Computed values

With r²SCAN, we obtain for ilmenite-type TiSnO3 (R-3) a volume of 16 Å³ per atom.
Calculations on CaSn2O3 (Pnma) with HSE yield a calculated least direct gap of 2.18 eV.
Calculations on the Li6N3Y(100) surface (C2/m, #12) with r²SCAN yield an ionization potential of 3.0 eV.
With HSE, we obtain for MgGaAlO4 (P4122) a calculated band gap of 5.6 eV.
Calculations on InTa8Te (P42/m, #84) with r²SCAN+rVV10 (remark: 51% if the elements aren't told apart) yield a share of the equilibrium shape on its main form of face of 20 %.
With r²SCAN+D4, we obtain for Ge2Si5H2 (Pm) a shear modulus of 17 GPa and a Young's modulus of 41 GPa.
With r²SCAN, we obtain for MgO4SiZn (I212121, #24) a volume of 11 Å³ per atom.
With r²SCAN, we obtain for the (100) surface of LiCu5Mg3Zn4Al4Se16 (P1) a surface energy of 0.5 J/m².